Task: estimate the DFT-PBEsol result for a 2D slab of Hf$_2$ZrSeS$_5$.
Answer: energy of mixing from Hf2ZrSe6 and Hf2ZrS6 as such sheets 1.297 meV/atom